{"formula": "C12H8O4S4", "sg": "C2221", "xc": "r2SCAN+D3(BJ)", "longest distance from O to its first shell of neighbours [Å]": 1.449}
{"formula": "Li₂CaAsP", "sg": "I4mm", "xc": "SCAN+rVV10", "density of states within about 0.2 eV of the Fermi level [states/eV per atom]": 0.079}
{"formula": "Ta₃Ti₃Ir₂", "sg": "R32", "case": "on the lattice of Zr3Ti3Ir2", "xc": "HSE06 hybrid DFT", "computed band gap [eV]": 0.0}
{"formula": "fluorine", "sg": "R-3m", "case": "at 8 GPa", "xc": "DFT-LDA", "mean electron mass [m_e]": 1.13}
{"formula": "La₆MoO₁₂", "sg": "R-3", "xc": "DD-r2SCANH", "computed smallest direct gap [eV]": 4.277}
{"formula": "La₄HF₃Cl₈", "sg": "Imm2", "xc": "HSE06+D3", "volume [Å³/atom]": 24}
{"formula": "Cu₇Ag₂", "sg": "P-31m", "case": "+1.5% shear strain between [0001] and [1-100]", "xc": "DFT (PBEsol)", "energy relative to the unstrained cell [meV/atom]": 0.468, "shear stress [GPa]": 0.778}
{"formula": "GaAlPSb", "sg": "P3m1", "case": "+1.12% shear strain between [0001] and [11-20]", "xc": "DFT (PBEsol)", "lowest optical phonon at the zone centre (negative if imaginary) [cm⁻¹]": 51.71}
{"formula": "TaAgZn₆", "sg": "P4/mmm", "xc": "PET-MAD-S 1.6 (machine-learned potential)", "shear modulus (Hill average) [GPa]": 33.77, "Young's modulus (Hill average) [GPa]": 91.49, "elastic constant C11 [GPa]": 146.2, "elastic constant C12 [GPa]": 68.14, "elastic constant C13 [GPa]": 98.48, "elastic constant C33 [GPa]": 120.6}
{"formula": "Mo₄IrRhCu₂", "sg": "P4/mmm", "case": "-4.5% biaxial strain in the (001) plane", "xc": "GAM", "computed band gap [eV]": 0.0}
{"formula": "PtPd₂Au", "sg": "P4/mmm", "case": "+2% biaxial strain in the (001) plane", "xc": "DFT (PBEsol)", "computed band gap [eV]": 0.0}
{"formula": "CaWF₆", "sg": "Fm-3m", "xc": "r2SCAN meta-GGA", "reflectance at 589 nm [%]": 2.754, "refractive index at 589 nm": 1.398, "extinction coefficient at 589 nm": 0.003, "refractive index at 193 nm": 1.897, "extinction coefficient at 193 nm": 0.032}
{"formula": "LaGd2SnO", "sg": "P4/mmm", "xc": "DFT (PBEsol)", "remark": "not the ground state", "density of states within about 0.2 eV of the Fermi level [states/eV per atom]": 1.209, "spin polarisation near the Fermi level [%]": -24.47, "largest spin moment on one atom [μB]": 6.794}
{"formula": "Cu₂InGaS₄", "sg": "I-42m", "case": "at 4.5 GPa", "xc": "r2SCAN meta-GGA", "hole mass (harmonic mean over directions) [m_e]": 0.390}
{"formula": "In₂Al₅GaTe₄S₄", "sg": "Cm", "case": "+1.2% biaxial strain in the (100) plane", "xc": "r2SCAN+D3(BJ)", "volume [Å³/atom]": 27}
{"formula": "ScAgV₂O₇", "sg": "C2", "case": "-0.8% uniaxial strain along [100]", "xc": "HSE06 hybrid DFT", "volume [Å³/atom]": 14}
{"formula": "Sc₂MnZrO₆", "sg": "R3", "case": "on the lattice of Sc2MnTiO6", "xc": "r2SCAN meta-GGA", "net moment [μB/atom]": 0.5}
{"formula": "Rb₃ReO₄", "sg": "Imm2", "case": "-1.2% uniaxial strain along [001]", "xc": "HSE06 hybrid DFT", "computed band gap [eV]": 3.1}
{"formula": "Ba₃SrMn₂O₆", "sg": "C2", "xc": "r2SCAN meta-GGA", "net moment [μB/atom]": 0.6}
{"formula": "CdAl2SnO6", "sg": "P-3m1", "xc": "r2SCAN+D3(BJ)", "energy of formation [eV/atom]": -2.3}
{"formula": "RbCsSc2S4", "sg": "P-6m2", "xc": "HSE06 hybrid DFT", "computed band gap [eV]": 2.8}
{"formula": "Cd3SnPbSe5", "sg": "R3m", "xc": "WC", "remark": "doubtful: it includes the strain energy of another functional's geometry", "energy of formation [eV/atom]": -0.5}
{"formula": "V6TeSe", "sg": "P3", "xc": "r2SCAN meta-GGA", "density of states within about 0.4 eV of the Fermi level [states/eV per atom]": 0.599}
{"formula": "SnCd3S4", "sg": "Pm", "xc": "r2SCAN meta-GGA", "remark": "doubtful", "mean electron mass [m_e]": 0.40}